Computed values

Zn3Ca2Sr (P4/mmm, tetragonal) by PET-OMAD-S (machine-learned potential) => modulus of rigidity (Hill average) 23.22 GPa, Young's modulus (Voigt–Reuss–Hill average) 56.84 GPa, elastic constant C11 57.10 GPa, elastic constant C12 22.53 GPa, elastic constant C13 23.07 GPa, elastic constant C33 56.94 GPa